Simulation summary

We ran BLYP on the point defect Mo$_\text{Cu}$ in orthorhombic SrCuO$_{2}$ (1 in 8) (remark: doubtful) and found that its total spin magnetic moment of the cell is 0.003 μB.